Computed values

transition-state theory on optB88-vdW//r2SCAN+rVV10 predicts that MoO2Cl2 adsorbed on a full inhibitor layer of octylphosphonic acid (bound by OctPO3H2 + OH* → PC8H18O3* + H2O; 4.1 per nm²) on amorphous SiO2 with 4.1 OH per nm² (1.45 nm² cell) (remark: not checked against measurements; one patch of a glass that a learned potential made; the slab has a lower form; with estimated vibrations) has a decadic logarithm of the molecular desorption rate constant in s⁻¹ at 250 °C of 11.7 and a decadic logarithm of the molecular desorption rate constant in s⁻¹ at 400 °C of 12.8.
transition-state theory on r2SCAN+rVV10 gives the reaction MoOF4 → MoF4* + O* at a full inhibitor layer of butanethiol (bound by BuSH → C4H9S* + ½ H2; 6.1 per nm²) on W(110) (clean surface) (1.48 nm² surface unit cell, gas-phase pressure of 10 Pa) (remark: not checked against measurements; from a constrained structure, not a true saddle; the adsorbed precursor is ionized, so this holds only at about one per cell; the inhibitors move aside, over an unknown barrier; the top may be a constrained point on the way into the layer; with estimated vibrations) a log10 of the net turnover frequency in s⁻¹ at 250 °C, neglecting competing reactions of -4.6, a log10 of the net turnover frequency in s⁻¹ at 400 °C, neglecting competing reactions of -3.5 and a log10 of the net turnover frequency in s⁻¹ at 550 °C, neglecting competing reactions of -2.8.
r2SCAN+rVV10 predicts that the reaction O-H* + HfCl4 → O-HfCl3* + HCl at a full inhibitor layer of pivalic acid (bound by tBuCOOH + OH* → C5H9O2* + H2O; 3.3 per nm²) on a-HfO2 (6.7 OH/nm²) (surface cell area 1.19 nm²) (remark: not checked against measurements; one patch of a glass that a learned potential made; the inhibitors move aside, over an unknown barrier) has a reaction energy to the adsorbed products, relative to the separated reactants of -1.09 eV and a ΔE, separated reactants → separated products of -0.28 eV.
RPBE//r2SCAN+rVV10 predicts that an inhibitor layer of (dimethylamino)trimethylsilane (bound by SiMe3(NMe2) → SiC5H14N* + ½ H2) on Ru(10-10) (clean surface) (surface cell area 0.92 nm²) (remark: r2SCAN+rVV10 missed its lab check on layers' densities and losses; its electronic state is in doubt) has a reaction energy per added molecule from 0 to 1.1 per nm² of 0.55 eV.
r2SCAN+rVV10 predicts that the reaction Al(iBu)3 → AlC8H18* + C4H8* + H* (in which further bonds part too; Al(iBu)3 = triisobutylaluminium) on Cu(111) (clean surface) (surface cell area 1.48 nm²) has a Bader partial charge on the reacting C atom in the transition-state structure of 0.00 e and a Bader partial charge on the reacting H atom in the transition-state structure of -0.25 e.
optB88-vdW//r2SCAN+rVV10 gives the reaction Ru(acac)2(CO)2 → C12H13O6Ru* + H* (by C-H scission, with the H going to the surface's N; Ru(acac)2(CO)2 = bis(acetylacetonato)dicarbonylruthenium) on bare TiN(100) (1.78 nm² cell) (remark: r2SCAN+rVV10 missed its lab check on barriers; the adsorbed molecule has a nearly broken bond) an activation barrier from the adsorbed state of 1.50 eV.